Calculated properties

short-circuited Mo(110)/HfO$_2$(001)/Mo(110) capacitor with a polar Pca2_1 film, 10 cation monolayers, bcc molybdenum epitaxially strained to the film, atomically sharp interfaces, single domain, P measured from cubic fluorite by HSE06 band edges on the r2SCAN+rVV10 line-up (remark: this method missed its lab check) -> n-type Schottky barrier with polarisation pointing away from the interface 2.35 eV, electron barrier Φ$_e$ at the interface with positive bound polarization charge 2.79 eV, φ$_{Bp}$ at the interface where P points from the electrode into the film 3.80 eV, hole injection barrier at the electrode to which the polarization points 3.35 eV